Simulation summary

crystal	space group	system	method	result
Fe4NiPd2Au	P4/mmm	-	r²SCAN	magnetic moment 1.7 Bohr magnetons per atom
CsLaS2	R-3m	-	r2SCAN+rVV10	volume per atom 32 Å3/atom
KAgCu(CN)3	Cm	-	r²SCAN	formation energy 0.1 eV/atom
LaBiO2Te	Pnma	start: r²SCAN	G0W0 from r2SCAN	minimum direct G0W0 band gap (r2SCAN starting point) 2.40 eV; difference between the direct and fundamental band gaps (G0W0 from r2SCAN) 0.28 eV
Rb2MgBr4	I4/mmm	-	r²SCAN	calculated band gap 4.5 eV
RbAlGe2O6	C2	-	r2SCAN+rVV10	calculated band gap 4.3 eV
YAsO3	Pnma	-	r²SCAN	formation energy -2.6 eV/atom
ZnW2O4	Fd-3m	-	r²SCAN	magnetic moment 0.0 Bohr magnetons per atom
MoBr3	P63/mcm	-	r2SCAN+U	magnetic moment 0.0 Bohr magnetons per atom
NaCu6Se2	P4/mmm	-	r2SCAN+rVV10	volume per atom 16 Å3/atom
KBaAg2Te4	P4mm	-	r2SCAN+rVV10	crystal density 6.11 g/cm3; decomposition energy ΔEd (compound minus competing phases) -21 meV atom⁻¹; cohesive energy per atom 3.30 eV/atom; N(EF) 0.30 per eV per atom
KZnSeF	P4/nmm	-	r2SCAN+rVV10	formation energy -1.6 eV/atom